Computed values

## TiNbPd4 [Pmmm]
DFT (r2SCAN) results
formation energy: -0.53 eV/atom

## LaMn5Ge3 [Cmcm]
DFT (r2SCAN) results
formation energy: -0.39 eV/atom